Q: What does r²SCAN+U give for CsCrO2 [R-3m] (remark: the magnetic order is undecided)?
A: The maximum local magnetic moment is 2.58 Bohr magnetons, the μ_0M_s is 0.60 T and the energy by which FM order is favored over the best competing order is 0.0 meV per magnetic atom.

Task: estimate the r²SCAN+rVV10 result for chalcopyrite CuFeSe2.
Answer: maximum local magnetic moment 3.41 Bohr magnetons and μ_0M_s 0.00 T

Task: estimate the DFT-PBE result for LaBiMn2O6 [R3].
Answer: maximum local magnetic moment 3.40 Bohr magnetons, μ_0M_s 0.76 T, magnitude of the spin polarisation of the Fermi-level density of states 100 % and energy by which FM order is favored over the best competing order 34 meV per magnetic atom

Q: What does DFT-r2SCAN give for KMn2SbTe [I4mm]?
A: The maximum local magnetic moment is 4.19 Bohr magnetons, the μ_0M_s is 0.00 T and the energy by which FM order is favored over the best competing order is -333 meV per magnetic atom.

Task: estimate the DFT-r2SCAN result for CsCuFe2S4 [C2].
Answer: maximum local magnetic moment 3.35 Bohr magnetons, μ_0M_s 0.00 T and energy by which FM order is favored over the best competing order -515.9 meV per magnetic atom

Task: estimate the r²SCAN+U result for NaNiF4 [I4/mcm] (remark: the magnetic order is undecided).
Answer: maximum local magnetic moment 0.97 Bohr magnetons, μ_0M_s 0.17 T and energy by which FM order is favored over the best competing order 0.0 meV per magnetic atom

Q: What does DFT-r2SCAN give for RbFeZnP2 [I-4m2]?
A: The maximum local magnetic moment is 3.16 Bohr magnetons, the μ_0M_s is 0.00 T and the energy by which FM order is favored over the best competing order is -460 meV per magnetic atom.

Task: estimate the DFT-r2SCAN result for Li2CaZn5Fe2O10 [P1] (remark: the magnetic order is undecided).
Answer: maximum local magnetic moment 3.68 Bohr magnetons, μ_0M_s 0.00 T and energy by which FM order is favored over the best competing order 0.0 meV per magnetic atom